Calculated properties

Task: estimate the DFT (PBE) result for the Al₂PAs (112̄0) surface [R3m] (11.9 Å thick film).
Answer: valence band maximum below the vacuum level 5.48 eV